Calculated properties

| Formula | Symmetry | Theory | Formation energy from the elements [eV per atom] |
|---|---|---|---|
| FPrSe | No. 129 | SevenNet-l3i5 (machine-learned potential) | -2.9 |